- Mg2MnF6 [P42/mnm], temperature: 300, mass of: Mn, mass: 24.3: Boltzmann equation in r2SCAN+U, with Mn's mass set to 24.3 (remark: without scattering by spins) b-axis κL at 300 K (r2SCAN+U, phonon BTE, one element's mass altered) 10.10 W/m·K, κph ∥ c (300 K, phonon BTE, r2SCAN+U, mass of one atomic species changed) 13.91 W/m·K
- BiMg2MnO6 [P1], temperature: 300, mass of: Bi, mass: 121.8: Boltzmann equation in r2SCAN+U, with Bi's mass set to 121.8 (remark: without scattering by spins) b-axis κL at 300 K (r2SCAN+U, phonon BTE, one element's mass altered) 8.68 W/m·K, κph ∥ c (300 K, phonon BTE, r2SCAN+U, mass of one atomic species changed) 9.82 W/m·K
- MgMo2O4 [No. 227], temperature: 300, mass of: Mg, mass: 240.0: Boltzmann equation in r2SCAN+U, with Mg's mass set to 240 (remark: without scattering by spins) b-axis κL at 300 K (r2SCAN+U, phonon BTE, one element's mass altered) 18.62 W/m·K, κph ∥ c (300 K, phonon BTE, r2SCAN+U, mass of one atomic species changed) 18.62 W/m·K
- CrSbO4 [No. 109], temperature: 300, mass of: Sb, mass: 52.0: Boltzmann equation in r2SCAN+U, with Sb's mass set to 52 (remark: without scattering by spins) b-axis κL at 300 K (r2SCAN+U, phonon BTE, one element's mass altered) 43.39 W/m·K, κph ∥ c (300 K, phonon BTE, r2SCAN+U, mass of one atomic species changed) 67.46 W/m·K
- MgNi4O8 [No. 166], temperature: 300, mass of: Mg, mass: 137.0: Boltzmann equation in r2SCAN+U, with Mg's mass set to 137 (remark: without scattering by spins) b-axis κL at 300 K (r2SCAN+U, phonon BTE, one element's mass altered) 24.93 W/m·K, κph ∥ c (300 K, phonon BTE, r2SCAN+U, mass of one atomic species changed) 8.16 W/m·K
- CdMnSnO4 [No. 74], temperature: 300, mass of: Mn, mass: 112.4: Boltzmann equation in r2SCAN+U, with Mn's mass set to 112.4 (remark: without scattering by electrons or spins) b-axis κL at 300 K (r2SCAN+U, phonon BTE, one element's mass altered) 10.42 W/m·K, κph ∥ c (300 K, phonon BTE, r2SCAN+U, mass of one atomic species changed) 7.93 W/m·K
- Mn(IO3)2 [No. 4], temperature: 300, mass of: Mn, mass: 13.9: Boltzmann equation in r2SCAN+U, with Mn's mass set to 13.9 (remark: without scattering by spins) b-axis κL at 300 K (r2SCAN+U, phonon BTE, one element's mass altered) 1.31 W/m·K, κph ∥ c (300 K, phonon BTE, r2SCAN+U, mass of one atomic species changed) 2.38 W/m·K
- ferropseudobrookite (FeTi2O5), temperature: 300, mass of: Ti, mass: 157.2: Boltzmann equation in r2SCAN+U, with Ti's mass set to 157.2 (remark: without scattering by spins) b-axis κL at 300 K (r2SCAN+U, phonon BTE, one element's mass altered) 6.49 W/m·K, κph ∥ c (300 K, phonon BTE, r2SCAN+U, mass of one atomic species changed) 5.95 W/m·K
- MgFeCrO4 [Imma], temperature: 300, mass of: Mg, mass: 137.3: Boltzmann equation in r2SCAN+U, with Mg's mass set to 137.3 (remark: without scattering by spins) b-axis κL at 300 K (r2SCAN+U, phonon BTE, one element's mass altered) 25.74 W/m·K, κph ∥ c (300 K, phonon BTE, r2SCAN+U, mass of one atomic species changed) 22.98 W/m·K
- GdCuO2 [No. 166], temperature: 300, mass of: Gd, mass: 55.8: Boltzmann equation in r2SCAN+U, with Gd's mass set to 55.8 (remark: without scattering by spins) b-axis κL at 300 K (r2SCAN+U, phonon BTE, one element's mass altered) 17.53 W/m·K, κph ∥ c (300 K, phonon BTE, r2SCAN+U, mass of one atomic species changed) 22.87 W/m·K
- Ni4TiGeO8 [No. 216], temperature: 300, mass of: Ti, mass: 72.6: Boltzmann equation in r2SCAN+U, with Ti's mass set to 72.6 (remark: without scattering by spins) b-axis κL at 300 K (r2SCAN+U, phonon BTE, one element's mass altered) 26.45 W/m·K, κph ∥ c (300 K, phonon BTE, r2SCAN+U, mass of one atomic species changed) 26.45 W/m·K
- GdCu6O8I [No. 225], temperature: 300, mass of: I, mass: 260.0: Boltzmann equation in r2SCAN+U, with I's mass set to 260 (remark: without scattering by electrons or spins; metallic, and in good metals electrons carry most of the heat; the lattice part leaves out scattering by electrons, so may be too high) b-axis κL at 300 K (r2SCAN+U, phonon BTE, one element's mass altered) 9.44 W/m·K, κph ∥ c (300 K, phonon BTE, r2SCAN+U, mass of one atomic species changed) 9.44 W/m·K
- BaCu(SeO3)2 [No. 15], temperature: 300, mass of: Ba, mass: 87.6: Boltzmann equation in r2SCAN+U, with Ba's mass set to 87.6 (remark: without scattering by spins) b-axis κL at 300 K (r2SCAN+U, phonon BTE, one element's mass altered) 1.98 W/m·K, κph ∥ c (300 K, phonon BTE, r2SCAN+U, mass of one atomic species changed) 1.62 W/m·K
- SrCu3O4 [No. 223], temperature: 300, mass of: Sr, mass: 40.1: Boltzmann equation in r2SCAN+U, with Sr's mass set to 40.1 (remark: without scattering by spins) b-axis κL at 300 K (r2SCAN+U, phonon BTE, one element's mass altered) 12.41 W/m·K, κph ∥ c (300 K, phonon BTE, r2SCAN+U, mass of one atomic species changed) 12.41 W/m·K
- spinel CoCr2O4, temperature: 300, mass of: Cr, mass: 69.7: Boltzmann equation in r2SCAN+U, with Cr's mass set to 69.7 (remark: without scattering by spins) b-axis κL at 300 K (r2SCAN+U, phonon BTE, one element's mass altered) 53.45 W/m·K, κph ∥ c (300 K, phonon BTE, r2SCAN+U, mass of one atomic species changed) 53.45 W/m·K
- rhombohedral BiFeO3, temperature: 300, mass of: Bi, mass: 45.0: Boltzmann equation in r2SCAN+U, with Bi's mass set to 45 (remark: without scattering by spins) b-axis κL at 300 K (r2SCAN+U, phonon BTE, one element's mass altered) 4.31 W/m·K, κph ∥ c (300 K, phonon BTE, r2SCAN+U, mass of one atomic species changed) 4.59 W/m·K